First-principles data

D0c Pt3Al, Pd dopant on a Pt site (site 1 of 2), 1 out of 24; DFT-HSE06 (remark: doubtful: it includes the strain energy of another functional's geometry); substitution energy E_sub: 0.11 eV
BaCu2O2 in I4_1/amd, Rh dopant on a Cu site, 1 out of 12; DFT-PBEsol (remark: doubtful: it relaxed to a cell whose proportions differ from the given one's by over 8%); substitution energy E_sub: 1.68 eV
ordered Cd0.4Zn0.6Se in I-4m2, Au dopant on a Zn site (site 1 of 2), 1 out of 9; DFT-HSE06 (remark: doubtful: it includes the strain energy of another functional's geometry); substitution energy E_sub: 2.77 eV
L12 Pt3Sn in Pm-3m, Cd substituting for Pt, 1 in 24; PET-OMat-S (machine-learned potential); substitution energy E_sub: 0.59 eV
PdAu3Ag5Sn3 in P3m1, In dopant on a Pd site, 1 out of 4; r2SCAN+SOC (remark: doubtful: it includes the strain energy of another functional's geometry); substitution energy E_sub: 0.30 eV
NiAs-type SnCu in P6_3/mmc, Ga dopant on a Sn site, 1 out of 16; AM05 (remark: doubtful: it includes the strain energy of another functional's geometry); substitution energy E_sub: 0.13 eV
SrAgZnSi2 in I-4m2, Al dopant on a Zn site, 1 out of 5; PET-OMat-S (machine-learned potential); substitution energy E_sub: 0.03 eV
MnFe2Ni2 in R-3m, Ga dopant on a Fe site, 1 out of 14; DFT-r2SCAN; substitution energy E_sub: -0.58 eV
ordered Sn0.0625Ge0.375Si0.5625 in Pm, Pb dopant on a Si site (site 1 of 9), 1 out of 18; DFT-HSE06 (remark: doubtful: it includes the strain energy of another functional's geometry); substitution energy E_sub: 1.03 eV
In4P2AsSb in I-4, Se dopant on a P site (site 1 of 2), 1 out of 10; DFT-PBEsol (remark: doubtful); substitution energy E_sub: -0.33 eV
SrAu4CuGa2 in R-3m, Ag substituting for Cu, 1 in 4; DFT-HSE06; substitution energy E_sub: 0.42 eV
SiBiSe3 in R-3, In substituting for Si, 1 in 6; SCAN+rVV10 (remark: doubtful: it includes the strain energy of another functional's geometry); substitution energy E_sub: 0.77 eV